DFT results

* AcSr₂N₂Cl (space group P3̄m1, No. 164): r²SCAN ΔHf -1.55 eV/atom
* SnNaSe₂ (space group R3̄m, No. 166): r²SCAN+rVV10 ΔHf -0.79 eV/atom
* Ti₂Mg₃B₁₀ (space group P6/mmm, No. 191): r²SCAN ΔHf -0.55 eV/atom
* Rb₂Se₂S (space group Cmc2₁, No. 36): r²SCAN+rVV10 ΔHf -0.94 eV/atom
* MoTi₃ (space group Fm3̄m, No. 225): GGA-PBE ΔHf 0.01 eV/atom
* SrHgCl (space group P4/nmm): r²SCAN+rVV10 ΔHf -1.59 eV/atom
* LiNaTe₂O₆ (space group R3, No. 146): r²SCAN ΔHf -1.35 eV/atom
* LiTbW2O8 (space group P2): r²SCAN ΔHf -2.73 eV/atom
* SmCsSe₂ (space group R3̄m, No. 166): r²SCAN+rVV10 ΔHf -2.03 eV/atom
* ZrPO₃N (space group Ima2, No. 46): r²SCAN+rVV10 ΔHf -2.65 eV/atom
* PtRb₂Se₂ (space group Immm, No. 71): r²SCAN+rVV10 ΔHf -1.06 eV/atom
* ZnPt₅Mg₄Ge₅ (space group I4̄m2, No. 119): r²SCAN ΔHf -0.57 eV/atom
* InMgS₂Br (space group R3̄m, No. 166): optB86b-vdW ΔHf -1.06 eV/atom
* LiLaSn2 (space group P21/m): r²SCAN ΔHf -0.72 eV/atom
* HgPd₂H₂ (space group I4/mmm, No. 139): r²SCAN ΔHf -0.10 eV/atom
* TaCdS₂ (space group P6₃/mmc, No. 194): GGA-PBEsol ΔHf -0.87 eV/atom
* Cs2KSc3Zr2S10 (space group Cm): r²SCAN+rVV10 ΔHf -2.00 eV/atom
* Au₄Sr₃ (space group R3̄, No. 148): GGA-PBEsol ΔHf -0.69 eV/atom
* HfSb2Se5 (space group P-3m1): r²SCAN+D4 ΔHf -0.72 eV/atom
* CdSr₂Cl₄F₂ (space group P4̄m2, No. 115): rev-vdW-DF2 ΔHf -2.67 eV/atom
* Pt₂TmB (space group P6₂22, No. 180): r²SCAN ΔHf -1.13 eV/atom
* PtO (space group P4₂/mmc, No. 131): HSE06 ΔHf -0.36 eV/atom [experimental value: formation enthalpy -71.18 kJ/mol (298 K)]
* MgRh4Al3 (space group P4/mmm): GGA-PBEsol ΔHf -0.97 eV/atom
* K2HfAs2O6 (space group R-3m): r²SCAN ΔHf -2.21 eV/atom
* C3N (space group P6/mmm): r²SCAN ΔHf 0.24 eV/atom
* Na3HS (space group Cmcm): rev-vdW-DF2 ΔHf -0.71 eV/atom
* MoCa₂SrO₆ (space group R3, No. 146), non-spin-polarized: r²SCAN ΔHf -2.86 eV/atom
* AlLi₂ (space group Cmcm, No. 63): r²SCAN ΔHf -0.14 eV/atom
* HgNaSe (space group C2/m, No. 12): r²SCAN ΔHf -0.71 eV/atom
* Cu₃SeS₂ (space group Cmcm, No. 63): r²SCAN+rVV10 ΔHf -0.19 eV/atom
* spinel Sc₂CdSe₄: r²SCAN+rVV10 ΔHf -1.62 eV/atom
* Ga3AsP2 (space group Imm2): r²SCAN ΔHf -0.50 eV/atom